Calculated properties

Compound, System, Functional, Remark, Result
amorphous In-Ga-Zn oxide (In:Ga:Zn = 2:1:3), "In atom (bonded to 6 O; 3.91 Å from the defect) at an O vacancy holding two H (charge +2; as one H on metal and a hydroxyl; the missing O was bonded to 2 In and 2 Zn; nearest metals In at 2.1 Å, In at 2.2 Å, Zn at 2.6 Å, Zn at 3.1 Å and Zn at 3.2 Å)", DFT (r2SCAN), "such values missed their lab check, which had only other elements; a learned potential made the glass", nuclear quadrupole interaction constant C_Q(¹¹⁵In) -213 MHz; electric-field-gradient (EFG) asymmetry η 0.89
"Si₂Cl₆/GaN(101̄0), clean surface", "not dissociated, surface concentration 1.01E14 cm-2", r2SCAN+rVV10, "partly dissociated, with a bond stretched by over 18%; at best metastable, as a reacted form is lower in r2SCAN+rVV10", minimum Cl-Ga distance between adsorbate Cl and surface Ga 2.31 Å; minimum Si-N distance between adsorbate Si and surface N 1.76 Å; maximum change in Si–Cl bond length upon adsorption 0.447 Å; largest Si-Si bond length change upon adsorption 0.065 Å
clean β-Ga₂O₃ (010) surface, "ordered monolayer of C6H6O (R-OH → RO* + H*, R = phenyl, H* on a surface anion), surface density 4.37 molecules per nm², 3 in each cell", optB88-vdW on rev-vdW-DF2 geometries, "not checked against measurements; the uncoated surface has a lower, rebuilt form", energy change per molecule on reaction of the gas with the uncoated surface (negative if energy is released) -2.27 eV
single-silanol-terminated (101) surface of α-cristobalite SiO₂ with a hydroxyl density of 4.9 nm⁻², "etch step (*O)SiF2(CH3) + HCl(g) → *OH + SiClF2(CH3)(g) (HCl breaking the last Si-O back bond), 1.63 nm² surface cell", rev-vdW-DF2//r2SCAN+rVV10, r2SCAN+rVV10 missed its lab check on barriers, "activation energy from the adsorbed state 1.16 eV; E(TS) − E(separated reactants) 0.84 eV; backward activation energy Ea,b (adsorbed products as reference) 0.74 eV; effective barrier (largest energy rise from an earlier to a later state along the pathway, including desorption) 1.16 eV"
monoclinic ZrO₂, "Ga_Zr–C_O pair, charge 0, spin 1/2, on the O site with 3 Zr at a mean 2.09 Å, about C1 symmetry, nucleus: Zr with 7 O at 2.05 to 2.30 Å and 1 C at 2.76 Å, 2.76 Å from the atom with the most spin", hybrid DFT (HSE06), this charge is never the stable one, CQ(⁹¹Zr) -28.0 MHz; EFG asymmetry (Vxx − Vyy)/Vzz 0.45; spin-up minus spin-down electron count in the atom's Voronoi cell 0.041 electrons; atomic s spin population ρs (PAW sphere) 0.001 electrons; d-orbital spin population in the atom's PAW sphere 0.024 electrons; Nf↑ − Nf↓ in the atom's PAW sphere 0.001 electrons
gas-phase silylation reaction RhCl(PF₃)₂ + SiHCl₃ → Rh(SiCl₃)(PF₃)₂ + HCl, -, PW6B95-D3(BJ)//ωB97X-D3(BJ), not checked against measurements, enthalpy of the singlet transition state for step 2 of 2 relative to the separated reactants at 298 K -9.6 kJ/mol
amorphous In-Ga mixed oxide with a molar In-to-Ga ratio of 1:2, "O atom (bonded to 3 Ga; 2.86 Å from the defect) at an O vacancy holding one H (charge +1; as H on metal; the missing O was bonded to 2 In and 1 Ga; nearest metals Ga at 1.7 Å, In at 2.1 Å, In at 2.3 Å, Ga at 3.4 Å and Ga at 3.5 Å)", LAK on r2SCAN geometries, such values missed their lab check; a learned potential made the glass, C_Q (e²qQ/h) of ¹⁷O 5.73 MHz
non-crystalline MgAl₂O₄, "one H2O molecule, energetically preferred site in one glass model, centered 1.85 Å from the nearest atom of the unperturbed network, closest approach H–O at 1.48 Å, guest at rest", r2SCAN+rVV10, "a learned potential made the glass; bonds of the glass change; for the intact gas, which may also react with the glass", "largest harmonic wavenumber of the guest species with the host immobilized 3440 cm-1; 2nd highest guest harmonic frequency in the frozen-host approximation 2560 cm-1; rigid-host harmonic frequency ω of guest mode 3 (in descending order of frequency) 1610 cm-1; guest harm. vib. freq. (4th highest, glass fixed) 1070 cm-1; guest harm. vib. freq. (5th highest, glass fixed) 890 cm-1; guest harm. vib. freq. (6th highest, glass fixed) 850 cm-1"